Calculated properties

Task: estimate the rev-vdW-DF2 result for CH3C(CH3)NCCH2(ads) on NiSi(111) with Ni/Si termination (remark: this method missed its lab check).
Answer: reaction energy to form it from the gases CH4, NH3 and H2 4.14 eV

Q: What does PBE0-D3(BJ)/SMD//B3LYP-D4 give for the reaction in which H2O2 in water oxidizes the silicon–germanium bond of the SiGe model cluster Si(GeH3)(OH)2-GeH3 (3 further explicit waters, etchant at 1 mol/L, multistep oxidation) (remark: this method missed its lab check)?
A: The ΔG of the reactant complex vs. separated reactants (25 °C) is 16.1 kJ/mol, the relative Gibbs energy of TS1 (Si-O bond forming and H transfer, 25 °C, separated reactants taken as zero) is 66.8 kJ/mol, the relative Gibbs energy of the intermediate adduct (25 °C, separated reactants taken as zero) is 63.4 kJ/mol, the Gibbs energy of the second transition state relative to the separated reactants (Ge-O forms, Si-Ge breaks, O-O breaks and 2 H transfers, 25 °C) is 82.2 kJ/mol and the G(product complex) − G(separated reactants) at 25 °C is -438.6 kJ/mol.

Task: estimate the RPBE//r2SCAN+rVV10 result for the ligand transfer F* + GeCl4 → Cl* + GeFCl3, which hands Cl to a top Al atom (originally bonded to 5 F) on 5-coordinate surface site on α-AlF3(01-12) (1.92 nm² cell) (remark: r2SCAN+rVV10 missed its lab check on barriers; a lower path may exist; the ligand ends on another atom).
Answer: overall activation barrier including product desorption (maximum energy increase from any state to a subsequent one) 0.93 eV

Task: estimate the HSE06 ΔSCF on r2SCAN+rVV10 geometries result for a surface Si atom (bonded to 3 Si, and to F of the adsorbate; 0.3 Å below the adsorbate-free surface's top heavy atom; one of 2 alike) beside reacted octafluorocyclobutane (split into C4F6 (with no bond to the surface) and 2 × F (on Si)) on clean Si(100)-p(2×2) with buckled dimers (coverage 0.85 per nm²) (remark: its lab check passed, but had no case like this; other products may be lower).
Answer: EB(Si 2p3/2) (adsorbate-free surface E_vac = 0, calibrated to one experimental line) 105.32 eV and silicon 2p3/2 core-electron binding energy shift (ΔCEBE) from the same level in the substrate 1.02 eV

Q: What does DFT (r2SCAN) give for a Ga atom (bonded to 4 O; 3.94 Å from the defect) at an O vacancy holding one H (charge +1; as H on metal; the missing O was bonded to 1 In and 3 Zn; nearest metals Zn at 1.8 Å, Zn at 2.0 Å, In at 2.2 Å, Zn at 2.6 Å and Ga at 3.3 Å) in amorphous form of InGaZnO4 (remark: not checked against measurements; a learned potential made the glass; without the cell's charged background, about 0.2 eV higher per unit of positive charge; with the core hole its sign may differ)?
A: The initial-state ΔBE(Ga 1s) vs. the Ga mean in the defect-free film is -0.51 eV and the initial-state Ga 1s core-level binding energy shift relative to the same atom in the defect-free structure is 0.04 eV.

Task: estimate the ωB97M-V/SMD//B3LYP-D4 result for the intermediate in the aqueous cleavage of the Si-N bond of Si(OH)3-NHSiH3 (a cluster model of silicon nitride) by H2SO4 (3 further explicit waters, etchant at 1 mol/L, its parts already together, associative path; at this point: adduct).
Answer: WBI(Si–N_leaving) 0.43, net atomic charge of the silicon centre from intrinsic atomic orbitals 1.85 e and leaving N atom charge (IAO) -0.93 e

Task: estimate the scalar-relativistic r2SCAN result for an isolated neutral Ti–As atom pair (lowest electronic state found).
Answer: highest occupied molecular orbital energy at a separation of 1.2 Å -3.25 eV, highest occupied molecular orbital energy at a separation of 1.3 Å -3.56 eV, highest occupied molecular orbital energy at a separation of 1.4 Å -3.94 eV, highest occupied molecular orbital energy at a separation of 1.5 Å -3.84 eV, highest occupied molecular orbital energy at a separation of 1.6 Å -3.76 eV and highest occupied molecular orbital energy at a separation of 1.8 Å -4.40 eV

Task: estimate the PBEsol ΔSCF on HSE06 geometries result for a Si atom (bonded to 4 Si at 2.35 to 2.37 Å; 2.6 Å from the defect's centre; 8.7 Å into the Si from the interface) at interstitial H (charge -1; 8.8 Å into the Si from the interface) in a stack of SiO2 on Si(001) under 1.5% biaxial tension (remark: atoms' shifts narrowly missed their lab check; one small model of the interface; the frozen core made Si's shifts 12% too large in test molecules).
Answer: Si 2p BE shift vs. the same atom without the defect -0.55 eV, Si 2p initial-state shift referenced to the same atom without the defect -0.50 eV and final-state contribution to the Si 2p core-level shift relative to the same atom without the defect -0.05 eV

Task: estimate the rev-vdW-DF2 result for Mo on Hf's site in free-standing monolayer 1T-HfS2 (remark: not checked against measurements).
Answer: formation energy when neutral (from bcc Mo and hcp Hf) 3.94 eV

Q: What does a collision-limit estimate on ωB97M(2)//PBE0-D3(BJ) give for the gas-phase reaction Ru(tBu-amd)2(CO)2 → Ru(tBu-amd)(CO)2 + tBu-amd (tBu-amd: N,N'-di-tert-butylacetamidinato) (remark: not checked against measurements)?
A: The log10 of an upper bound on the high-pressure rate constant in s⁻¹ at 200 °C is -15.0, the log10 of an upper bound on the high-pressure rate constant in s⁻¹ at 300 °C is -8.3 and the log10 of an upper bound on the high-pressure rate constant in s⁻¹ at 400 °C is -3.5.

Task: estimate the RPBE result for As substituting for Si at the Σ11 (113)[1-10] symmetric tilt grain boundary in fluorite CoSi2 (one solute atom per 0.94 nm²) (remark: not checked against measurements; the fracture surfaces are metastable).
Answer: ΔW_sep per solute atom (Rice-Wang), solute at the most stable site of either fracture surface, negative for embrittlement -1.41 eV

Task: estimate the ωB97X-D3(BJ) result for gaseous SnCl(NH2)3⁻ (doublet, anion of: triamidochlorotin).
Answer: minimum Hirshfeld spin population on a single amido ligand 0.04 and maximum Hirshfeld spin population on a single amido ligand 0.20

Q: What does DFT-PBEsol give for a supported cluster of 6 tungsten atoms on bare β-Mo2N(001) (unreacted with the surface) (remark: the same calculation in r2SCAN+rVV10 missed its lab check; rests on an intact structure that is metastable against reacting with the surface)?
A: The energy of the heaped or upright form less the flat-lying form is -0.12 eV.

Q: What does r2SCAN+rVV10 give for the etch step *TiBr + *Br → TiBr2(g) (the Ti is an adatom, and takes Br from the terrace) on Ti(0001) with 3.4 Br per nm² on its terrace (1.19 nm² cell) (remark: r2SCAN+rVV10's magnetism here may be an artefact)?
A: The ZPE correction to the activation energy is -0.01 eV.

Task: estimate the ωB97M(2)//PBE0-D3(BJ) result for the gas-phase reaction Ir(EtCp)(chd) + NH3 → Ir(NH2)(chd) + EtCpH (chd: 1,3-cyclohexadiene) (remark: not checked against measurements).
Answer: 298 K reaction enthalpy 219.5 kJ/mol

Q: What does DFT-PBEsol give for Cl at the Σ5 (210)[001] symmetric tilt grain boundary in bcc Mo (one solute atom per 0.89 nm²) (remark: only its sign in r2SCAN was checked against measurements)?
A: The ΔW_sep per solute atom (Rice-Wang), solute at the most stable site of either fracture surface, negative for embrittlement is -3.81 eV.

Task: estimate the r2SCAN+rVV10 result for a surface Si atom (bonded to 4 O, and to O of the adsorbate; 1.0 Å below the adsorbate-free surface's top heavy atom; one of 2 alike) beside intact adsorbed Si(nPr)(OMe)3 on dried a-SiO2 slab with a free OH coverage of 1.4 nm⁻² and strained Si exposed at the surface (coverage 0.69 per nm²) (remark: one small patch, and a learned potential made the glass; the surface is metastable, as it has a lower form).
Answer: shortest Si–O bond length 1.66 angstrom, longest Si–O bond length 1.74 angstrom and distance from surface Si to the bonded O atom of the adsorbate 1.87 angstrom

Task: estimate the transition-state theory on r2SCAN+rVV10 result for the reaction [C4H10O3P]H* + HfI4 → [C4H10O3P]HfI3* + HI at a full inhibitor layer of butylphosphonic acid (bound by BuPO3H2 → PC4H10O3* + ½ H2; 5.4 per nm²) on bare W(110) (1.48 nm² cell, gas at 10 Pa) (remark: not checked against measurements; from a constrained structure, not a true saddle; the final products' energy is unknown; with estimated vibrations).
Answer: log10 of the site-normalized net reaction rate in s⁻¹ at 150 °C, with competing channels neglected -47.2, log10 of the site-normalized net reaction rate in s⁻¹ at 250 °C, with competing channels neglected -38.6 and log10 of the site-normalized net reaction rate in s⁻¹ at 350 °C, with competing channels neglected -32.7

Q: What does optB88-vdW//r2SCAN+rVV10 give for the reaction [C2H3O2]* + HfCp(NMe2)3 → NMe2* + [C2H3O2]Hf(C5H5)(NMe2)2* (HfCp(NMe2)3 = (cyclopentadienyl)tris(dimethylamido)hafnium) at a full inhibitor layer of acetic acid (bound by AcOH → C2H3O2* + ½ H2; 6.7 per nm²), less one molecule per cell, on clean copper (111) surface (1.48 nm² cell) (remark: not checked against measurements; an unconfirmed saddle)?
A: The ΔETS (vs. separated reactants) is 0.79 eV and the ΔE‡ (from the adsorbed state) is 1.66 eV.

Q: What does DFT (r2SCAN) give for a Si dopant on an O site (Si_O) in cubic Dy2O3 (remark: this charge state isn't settled)?
A: The r_min(Si–O), charge state q = +6 is 1.63 angstrom, the Δr(Si) from the lattice site, q = +6 is 2.36 angstrom, the r_min(Si–O), charge state q = +5 is 1.63 angstrom, the Δr(Si) from the lattice site, q = +5 is 2.41 angstrom, the r_min(Si–O), charge state q = +4 is 1.68 angstrom and the Δr(Si) from the lattice site, q = +4 is 2.35 angstrom.

Task: estimate the DFT (r2SCAN) result for an O atom (bonded to 2 Ga and 1 Zn; 2.81 Å from the defect) at an O vacancy holding two H (charge 0; as two H on metals; the missing O was bonded to 4 Zn; nearest metals Zn at 1.7 Å, Zn at 1.8 Å, Zn at 2.8 Å, Zn at 2.9 Å and Zn at 3.7 Å) in Ga-Zn-O in the amorphous phase (Ga:Zn at. ratio 1:5) (remark: such values missed their lab check; a learned potential made the glass; the sign means little, as η is near 1).
Answer: C_Q(¹⁷O) -4.75 MHz and EFG asymmetry parameter η 0.97

Q: What does rev-vdW-DF2 give for the elementary step CH3CNCH3* + O* → CH3NCCH2* + OH* on Ru(10-11) (remark: this method missed its lab check)?
A: The Ea relative to separately adsorbed reactants is 1.18 eV.

Task: estimate the transition-state theory with Eckart tunneling on ωB97M-V//ωB97X-D3(BJ) result for gas-phase abstraction from SiH2I2 by atomic hydrogen to form SiH2I and HI.
Answer: log₁₀ of the rate coefficient in cm³ molecule⁻¹ s⁻¹ at 100 °C in the high-pressure limit -14.0, log₁₀ of the rate coefficient in cm³ molecule⁻¹ s⁻¹ at 200 °C in the high-pressure limit -13.2, log₁₀ of the rate coefficient in cm³ molecule⁻¹ s⁻¹ at 300 °C in the high-pressure limit -12.7 and log₁₀ of the rate coefficient in cm³ molecule⁻¹ s⁻¹ at 400 °C in the high-pressure limit -12.2

Q: What does ωB97M-V/SMD//B3LYP-D4 with 12 explicit outer waters plus a DLPNO-CCSD(T) correction found without them give for the aqueous equilibrium [Co(NH3)2(H2O)4]³⁺ + NH3 ⇌ [Co(NH3)3(H2O)3]³⁺ + H2O (remark: the same calculation in ωB97M-V/SMD missed its lab check; the method's mean absolute error on like measurements is 2.3 log units; a species may have a lower form)?
A: The log10 of the complex formation constant at 25 °C is 7.5.